Within r2SCAN, Li2Te in P4/nmm (carriers: electrons, per-atom: 0.1) is found to have a logarithmic moment ω_log of the r2SCAN Eliashberg spectral function at a doping level of 0.1 e⁻/atom of 11.7 meV.